First-principles data

| compound | space group | theory | result |
|---|---|---|---|
| Cd2Rb2STe2 | #12 | r2SCAN with spin–orbit coupling | spin-orbit splitting energy Δ0 of the valence band 0.52 eV; valence-band spin splitting Δv 0.00 meV; valence-band spin-splitting coefficient α 0.00 eV Å; conduction-band spin splitting 0.00 meV; conduction-band spin-splitting coefficient α 0.00 eV Å |
| chalcopyrite copper gallium telluride | #122 | r2SCAN with spin–orbit coupling | spin-orbit splitting energy Δ0 of the valence band 0.56 eV; valence-band spin splitting Δv 1 meV; valence-band spin-splitting coefficient α 0.10 eV Å; conduction-band spin splitting 0.00 meV |
| Rb2PtF6 | P-3m1 | r2SCAN with spin–orbit coupling | spin-orbit splitting energy Δ0 of the valence band 0.68 eV; valence-band spin splitting Δv 0.00 meV; valence-band spin-splitting coefficient α 0.00 eV Å; conduction-band spin splitting 0.00 meV; conduction-band spin-splitting coefficient α 0.00 eV Å |
| half-Heusler InLiSi | - | r2SCAN with spin–orbit coupling | spin-orbit splitting energy Δ0 of the valence band 0.10 eV; valence-band spin splitting Δv 0.00 meV; conduction-band spin splitting 0.00 meV; conduction-band spin-splitting coefficient α 0.18 eV Å |
| CuGaIBr3 | P1 | r2SCAN with spin–orbit coupling | spin-orbit splitting energy Δ0 of the valence band 0.11 eV; valence-band spin splitting Δv 0.00 meV; valence-band spin-splitting coefficient α 0.07 eV Å; conduction-band spin splitting 5 meV; conduction-band spin-splitting coefficient α 0.21 eV Å |
| titanium manganese iridium germanide TiMnIrGe | #216 | r2SCAN with spin–orbit coupling | spin-orbit splitting energy Δ0 of the valence band 0.018 eV; valence-band spin splitting Δv 19 meV; conduction-band spin splitting 0.00 meV |
| strontium lanthanum silver selenide SrLaAgSe3 | #63 | r2SCAN with spin–orbit coupling | spin-orbit splitting energy Δ0 of the valence band 0.25 eV; valence-band spin splitting Δv 0.00 meV; valence-band spin-splitting coefficient α 0.00 eV Å; conduction-band spin splitting 0.00 meV; conduction-band spin-splitting coefficient α 0.00 eV Å |
| Na4SSe | #123 | r2SCAN with spin–orbit coupling | spin-orbit splitting energy Δ0 of the valence band 0.23 eV; valence-band spin splitting Δv 0.00 meV; valence-band spin-splitting coefficient α 0.00 eV Å; conduction-band spin splitting 0.00 meV; conduction-band spin-splitting coefficient α 0.00 eV Å |
| ILiO6Sr2 | #225 | r2SCAN with spin–orbit coupling | spin-orbit splitting energy Δ0 of the valence band 0.019 eV; valence-band spin splitting Δv 0.00 meV; valence-band spin-splitting coefficient α 0.00 eV Å; conduction-band spin splitting 0.00 meV; conduction-band spin-splitting coefficient α 0.00 eV Å |
| strontium lanthanum gold selenide SrLaAuSe3 | #63 | r2SCAN with spin–orbit coupling | spin-orbit splitting energy Δ0 of the valence band 0.16 eV; valence-band spin splitting Δv 0.00 meV; valence-band spin-splitting coefficient α 0.00 eV Å; conduction-band spin splitting 0.00 meV; conduction-band spin-splitting coefficient α 0.00 eV Å |
| AlN (aluminum nitride) | #225 | r2SCAN with spin–orbit coupling | spin-orbit splitting energy Δ0 of the valence band 0.024 eV; valence-band spin splitting Δv 0.00 meV; valence-band spin-splitting coefficient α 0.00 eV Å; conduction-band spin splitting 0.00 meV; conduction-band spin-splitting coefficient α 0.00 eV Å |
| defect chalcopyrite cadmium indium telluride | - | r2SCAN with spin–orbit coupling | spin-orbit splitting energy Δ0 of the valence band 0.80 eV; valence-band spin splitting Δv 0.00 meV; valence-band spin-splitting coefficient α 0.20 eV Å; conduction-band spin splitting 0.00 meV; conduction-band spin-splitting coefficient α 0.22 eV Å |